rhombohedral K2Sn2O3 (0001) surface, terminated by half a plane of K, with Sn beneath
functional: r²SCAN
theoretical surface band gap: 1.36 eV

Ba4Bi2O (110) surface (I4mm), terminated by half a plane of Ba, with Ba2Bi2O beneath
functional: r²SCAN+rVV10
theoretical surface band gap: 0.86 eV

LiSrBi (101) surface (Pnma), Bi-terminated, with 2 Sr beneath
functional: r²SCAN+rVV10
theoretical surface band gap: 0.65 eV

Na4FeO4 (001) surface (P-1), Na-terminated, with O beneath
functional: r²SCAN+U
theoretical surface band gap: 1.06 eV

scheelite-type HfSiO4 (001) surface (I41/a), terminated by 2 O, with HfSi beneath
functional: r²SCAN
theoretical surface band gap: 5.21 eV

CsYP2O7 (010) surface (P21/c), O-terminated, with O beneath
functional: r²SCAN
theoretical surface band gap: 4.55 eV

scheelite-type CaWO4 (101) surface, O-terminated, with O, W and O beneath
functional: r²SCAN
theoretical surface band gap: 3.79 eV

Ag2GeTeS2 (100) surface (Imm2), Ag2GeTeS2-terminated, with Ag2GeTeS2 beneath
functional: r²SCAN+rVV10
theoretical surface band gap: 0.40 eV

RbGd2CuSe4 (100) surface (Cmcm), RbGd2CuSe4-terminated, with RbGd2CuSe4 beneath
functional: r²SCAN+rVV10
theoretical surface band gap: 1.08 eV

Ba2CaMoO6 (111) surface (Fm-3m), terminated by half a plane of Ca, with Ba beneath
functional: r²SCAN
theoretical surface band gap: 2.50 eV

CsZn2HP2O8 (110) surface (Cmce), terminated by O (out of PO), with O, P (out of PO) and O beneath
functional: r²SCAN
theoretical surface band gap: 4.29 eV

Ba4Ti3O10 (120) surface (Fmm2), terminated by half a plane of O, with BaO, Ti, half a plane of O, BaO, 2 O, Ti, half a plane of O and BaO beneath
functional: r²SCAN
theoretical surface band gap: 2.73 eV

TmFeO3 (121) surface (Pnma), O-terminated, with 2 O, O and O beneath
functional: r²SCAN+U
remark: 4f levels left out
theoretical surface band gap: 2.14 eV

GaRuO4 (001) surface (P21/c), terminated by 2 O, with GaRu beneath
functional: r²SCAN
theoretical surface band gap: 0.32 eV

ZrSe3 (130) surface (Cmcm), Se-terminated, with Se and ZrSe beneath
functional: r²SCAN+rVV10
theoretical surface band gap: 0.56 eV

Cs2H2SiP4O14 (100) surface (P-1), HO2-terminated, with O, CsO3, Cs, 2 P, P, P and 4 O beneath
functional: r²SCAN
theoretical surface band gap: 5.79 eV